Ba2TiTaO6 (space group Fm-3m) by r2SCAN, from the Fermi surface -> mean plasma frequency 2.70 eV
cubic LiSb2 (space group Fm-3m, #225) by r2SCAN+rVV10, from the Fermi surface -> mean plasma frequency 10.03 eV
ScTiB4 (space group P6/mmm) by r2SCAN, from the Fermi surface -> mean plasma frequency 5.33 eV
tetragonal Re4Al7Ge (space group P4mm, #99) by r2SCAN, from the Fermi surface -> mean plasma frequency 3.06 eV
tetragonal Ba3Nb2O7 (space group I4/mmm, #139) by r2SCAN, from the Fermi surface -> mean plasma frequency 3.31 eV
rhombohedral MgTaC2 (space group R-3m, #166) by r2SCAN, from the Fermi surface -> mean plasma frequency 5.17 eV
trigonal Ta2VMn3 (space group P-3m1, #164) by r2SCAN, from the Fermi surface -> mean plasma frequency 4.62 eV
cubic Ba2BiHgO6 (space group Fm-3m, #225) by r2SCAN, from the Fermi surface -> mean plasma frequency 3.39 eV